Simulation summary

crystal & symmetry & case & functional & remark & result & experiment \\
\hline
rhombohedral Mg$_2$AsI(11$\bar{2}$0) slab & No. 160 & 8.8 Å film & HSE06 & - & ionization potential 5.5 eV & - \\
orthorhombic silica (SiO$_2$) & No. 33 & (010) surface plane, 10.6 Å film & r2SCAN & - & computed band gap 4.4 eV & bulk SiO2 (quartz, P3121): band gap 9.0 eV (approximate) \\
monoclinic AlIn$_2$Cu$_3$O$_6$ & No. 12 & neutral Al-on-Cu antisite defect (4-fold site), 36-atom cell, from the pure elements & vdW-DF-C09 & doubtful: it includes the strain energy of another functional's geometry & defect formation energy -0.8 eV & - \\
orthorhombic AlB$_2$P$_3$(110) slab & No. 36 & 10.3 Å film & MACE-MPA-0 (machine-learned potential) & - & surface energy 0.8 J/m² & - \\
rhombohedral CuNiRu$_2$ & No. 166 & - & PBE & - & density of states within about 0.2 eV of the Fermi level 1.246 states/eV per atom; mean Fermi velocity 3.244 10⁵ m/s & - \\
tetragonal RbCs$_2$I$_3$ & No. 139 & neutral Rb-on-Cs antisite defect, 30-atom cell, from the pure elements & MACE-MPA-0 (machine-learned potential) & - & defect formation energy 0.1 eV & - \\
trigonal Ni$_2$Ru$_2$SiGe(11$\bar{2}$0) slab & No. 156 & 6.2 Å film & PBE & - & surface energy 1.6 J/m² & - \\
rhombohedral Ga$_2$CO(11$\bar{2}$0) slab & No. 160 & 6.6 Å film & SevenNet-l3i5 (machine-learned potential) & - & surface energy 1.2 J/m² & - \\
Sc3In4GaBAl3N12 & P3 & neutral Li interstitial, 24-atom cell, from the pure elements & LDA & - & defect formation energy 0.8 eV & - \\
orthorhombic Mo$_2$W(100) slab & No. 69 & 7.8 Å film & WC & - & density of states within about 0.2 eV of the Fermi level 1.031 states/eV per atom & - \\
Heusler SnTiRu$_2$(110) slab & - & 4.4 Å film & LDA & - & work function 4.7 eV & - \\
cubic GaRhLi$_2$ & No. 216 & - & PBE & doubtful: it includes the strain energy of another functional's geometry & energy of formation -0.5 eV per atom & - \\
trigonal copper indium oxide (CuInO$_2$) & No. 156 & (11$\bar{2}$0) surface plane, 5.1 Å film & PBEsol & - & mean distance to the nearest neighbour 1.988 Å; distance between the film's outermost nuclei 3.615 Å; shortest distance between two atoms 1.883 Å & - \\
tetrataenite (FeNi) & - & (101) surface plane, 4.1 Å film & PBE & - & mean distance to the nearest neighbour 2.419 Å; distance between the film's outermost nuclei 2.029 Å; shortest distance between two atoms 2.407 Å & - \\
Janus SnSSe & - & - & PBE0@PBE & - & computed smallest direct gap 2.835 eV & - \\
L10 CuAu(110) slab & - & 8.0 Å film & PBEsol & - & work function 5.0 eV & - \\
orthorhombic ordered Ga$_{0.2}$Al$_{0.8}$As & No. 44 & - & HSE06@PBE & - & computed widest gap near the Fermi level 2.120 eV; computed gap between filled and empty levels 2.120 eV & - \\
monoclinic ordered Mg$_{0.5}$Zn$_{0.5}$Cl$_2$ & No. 12 & 2D sheet, 2 layers & LDA & - & computed smallest direct gap 4.299 eV & - \\
gallium phosphide (GaP) & - & (110) surface plane, 3.9 Å film & HSE06@PBE & - & electron affinity 3.4 eV & electron affinity 3.45 eV (single crystal, (110) face, cleaved surface, approximate preliminary value, photoemission) \\
BaSrZr2O6 & Fm-3m & - & r2SCAN & - & volume 15 Å³ per atom & - \\
cubic vanadium (V) & No. 229 & neutral C interstitial, 32-atom cell, from the pure elements & LAK & doubtful: it includes the strain energy of another functional's geometry & defect formation energy -0.8 eV & - \\
Hf2TaC3 & Immm & neutral C vacancy (site 1 of 2), 30-atom cell, from the pure elements & r2SCAN & - & defect formation energy 1.5 eV & - \\
orthorhombic LiH$_2$N & No. 70 & - & PBEsol & - & static permittivity 7 & - \\
orthorhombic SnGeSeTe & No. 26 & 2D sheet, 2 layers & r2SCAN & doubtful & ionization potential 4.3 eV & - \\